DFT results

cyclo[CH2CH2CH2CH2CHCH] adsorbed on Ir(111) by detailed balance with unit sticking on rev-vdW-DF2 (remark: this method missed its lab check on binding energies) -> common logarithm of the desorption rate coefficient k_des in s⁻¹ at 200 °C 3.1, common logarithm of the desorption rate coefficient k_des in s⁻¹ at 300 °C 5.7, common logarithm of the desorption rate coefficient k_des in s⁻¹ at 400 °C 7.5
H2O adsorbed on Si-terminated TaSi2(10-12) by detailed balance with unit sticking on r²SCAN+rVV10//rev-vdW-DF2 (remark: the same calculation in rev-vdW-DF2 missed its lab check on binding energies) -> common logarithm of the desorption rate coefficient k_des in s⁻¹ at 200 °C 10.2, common logarithm of the desorption rate coefficient k_des in s⁻¹ at 300 °C 11.0, common logarithm of the desorption rate coefficient k_des in s⁻¹ at 400 °C 11.5
Ru(0001) with adsorbed N2 by detailed balance with unit sticking on optB88-vdW//rev-vdW-DF2 (remark: the same calculation in rev-vdW-DF2 missed its lab check on binding energies) -> common logarithm of the desorption rate coefficient k_des in s⁻¹ at 200 °C 8.1, common logarithm of the desorption rate coefficient k_des in s⁻¹ at 300 °C 9.3, common logarithm of the desorption rate coefficient k_des in s⁻¹ at 400 °C 10.2
surface-bound MoF5 on silicon-terminated Mo3Si(110) by detailed balance with unit sticking on RPBE//rev-vdW-DF2 (remark: the same calculation in rev-vdW-DF2 missed its lab check on binding energies; some starts fell apart, so it may be short-lived) -> common logarithm of the desorption rate coefficient k_des in s⁻¹ at 200 °C 4.3, common logarithm of the desorption rate coefficient k_des in s⁻¹ at 300 °C 6.9, common logarithm of the desorption rate coefficient k_des in s⁻¹ at 400 °C 8.6
Co(0001) with adsorbed SiH4 by detailed balance with unit sticking on r²SCAN+rVV10//rev-vdW-DF2 (remark: the same calculation in rev-vdW-DF2 missed its lab check on binding energies; some starts fell apart, so it may be short-lived) -> common logarithm of the desorption rate coefficient k_des in s⁻¹ at 200 °C -7.0, common logarithm of the desorption rate coefficient k_des in s⁻¹ at 300 °C -3.2, common logarithm of the desorption rate coefficient k_des in s⁻¹ at 400 °C -0.6
AlH3 adsorbed on Al/Sc-terminated Al3Sc(111) by detailed balance with unit sticking on optB88-vdW//rev-vdW-DF2 (remark: the same calculation in rev-vdW-DF2 missed its lab check on binding energies; some starts fell apart, so it may be short-lived) -> common logarithm of the desorption rate coefficient k_des in s⁻¹ at 200 °C -3.2, common logarithm of the desorption rate coefficient k_des in s⁻¹ at 300 °C 0.1, common logarithm of the desorption rate coefficient k_des in s⁻¹ at 400 °C 2.4
Mo(110) with adsorbed SiH2Cl2 by detailed balance with unit sticking on rev-vdW-DF2 (remark: this method missed its lab check on binding energies; some starts fell apart, so it may be short-lived) -> common logarithm of the desorption rate coefficient k_des in s⁻¹ at 200 °C -10.6, common logarithm of the desorption rate coefficient k_des in s⁻¹ at 300 °C -5.9, common logarithm of the desorption rate coefficient k_des in s⁻¹ at 400 °C -2.6
Rh(111) with adsorbed RhI3 by detailed balance with unit sticking on RPBE//rev-vdW-DF2 (remark: the same calculation in rev-vdW-DF2 missed its lab check on binding energies) -> common logarithm of the desorption rate coefficient k_des in s⁻¹ at 200 °C -27.3, common logarithm of the desorption rate coefficient k_des in s⁻¹ at 300 °C -19.4, common logarithm of the desorption rate coefficient k_des in s⁻¹ at 400 °C -13.9
SiH2F2 on Ni/Si-terminated NiSi(111) by detailed balance with unit sticking on r²SCAN+rVV10//rev-vdW-DF2 (remark: the same calculation in rev-vdW-DF2 missed its lab check on binding energies) -> common logarithm of the desorption rate coefficient k_des in s⁻¹ at 200 °C 12.3, common logarithm of the desorption rate coefficient k_des in s⁻¹ at 300 °C 12.7, common logarithm of the desorption rate coefficient k_des in s⁻¹ at 400 °C 12.9
adsorbed SiF2I2 on the Ni-terminated (100) surface of δ-Ni2Si (axis convention b < a < c) by detailed balance with unit sticking on optB88-vdW//rev-vdW-DF2 (remark: the same calculation in rev-vdW-DF2 missed its lab check on binding energies) -> common logarithm of the desorption rate coefficient k_des in s⁻¹ at 200 °C 2.3, common logarithm of the desorption rate coefficient k_des in s⁻¹ at 300 °C 4.8, common logarithm of the desorption rate coefficient k_des in s⁻¹ at 400 °C 6.6
CH3CCH adspecies on the Si termination of tetragonal MoSi2(112) by detailed balance with unit sticking on rev-vdW-DF2 (remark: this method missed its lab check on binding energies) -> common logarithm of the desorption rate coefficient k_des in s⁻¹ at 200 °C -4.2, common logarithm of the desorption rate coefficient k_des in s⁻¹ at 300 °C -0.3, common logarithm of the desorption rate coefficient k_des in s⁻¹ at 400 °C 2.4
Al(C2H5)2Cp adsorbed on Al-terminated γ-TiAl(110) by detailed balance with unit sticking on rev-vdW-DF2 (remark: this method missed its lab check on binding energies; some starts fell apart, so it may be short-lived) -> common logarithm of the desorption rate coefficient k_des in s⁻¹ at 200 °C 7.1, common logarithm of the desorption rate coefficient k_des in s⁻¹ at 300 °C 9.1, common logarithm of the desorption rate coefficient k_des in s⁻¹ at 400 °C 10.6